Simulation summary

When bare TiO2-terminated tetragonal SrTiO3(001) after adsorption of 5.0 HF per nm² (surface area of 1.21 nm² per cell) is calculated with r2SCAN+rVV10 (remark: a rebuilt layer, which a real surface needn't reach), the mean Bader charge (added H bonded to 1 O) is 0.62 e and the mean H-O bond length (added H bonded to 1 O) is 0.978 Å.